DFT results

Compound & Space group & Case & Theory & Remark & Nearest-neighbor distance averaged over all atoms [Å] & Slab thickness between the outermost nuclei [Å] & Shortest interatomic contact [Å] \\
\hline
(11-20) RuNbZrC surface & P-6m2 & slab thickness = 6.2 Å & r2SCAN & - & 2.242 & 4.837 & 2.048 \\
(100) CaSr6Ba2 surface & C2/m & slab thickness = 6.2 Å & r2SCAN & - & 4.163 & 4.394 & 4.017 \\
(10-10) Al3PdMg3Ge2 surface & P-62m & slab thickness = 17.5 Å & r2SCAN & - & 2.624 & 16.09 & 2.528 \\
(010) BiLa6Se5 surface & C2/m & slab thickness = 13.0 Å & r2SCAN & - & 3.012 & 10.99 & 2.917 \\
(10-10) Co3IrNb2 surface & P6_3/mmc & slab thickness = 8.2 Å & r2SCAN & - & 2.433 & 6.884 & 2.193 \\
(001) FeTeO3F surface & P2_1/c & slab thickness = 6.2 Å & HSE06 & not the ground state & 1.872 & 4.325 & 1.835 \\
PbSn5Te6 & C2/m & (010) surface, 20.1 Å film & r2SCAN & - & 3.066 & 18.23 & 2.980 \\
(110) Ga5Ni4Ru surface & P4/mmm & slab thickness = 4.2 Å & r2SCAN & - & 2.496 & 2.430 & 2.467 \\
(010) AlCdAgTe3 surface & Cm & slab thickness = 8.9 Å & HSE06 & - & 2.648 & 7.480 & 2.539 \\
(110) AgAuTa surface & P4/nmm & slab thickness = 8.1 Å & r2SCAN & - & 2.834 & 6.205 & 2.785 \\
(10-10) AlMo4Nb2Ti surface & R-3m & slab thickness = 5.2 Å & r2SCAN & - & 2.519 & 4.160 & 2.379 \\
Pt8PdCu2 & C2/m & (100) surface, 13.4 Å film & r2SCAN & - & 2.645 & 12.49 & 2.555 \\
(0001) Cu3Au2 surface & R-3m & slab thickness = 7.1 Å & r2SCAN & - & 2.515 & 5.944 & 2.427 \\
Ag2Al & C2/c & (001) surface, 11.5 Å film & r2SCAN & - & 2.791 & 9.478 & 2.786 \\
Mn8Si & I4/mmm & (110) surface, 15.6 Å film & PBEsol & doubtful & 2.387 & 14.22 & 2.346 \\
(100) Hg2MgS3 surface & Cmc2_1 & slab thickness = 18.4 Å & HSE06 & - & 2.469 & 16.55 & 2.424 \\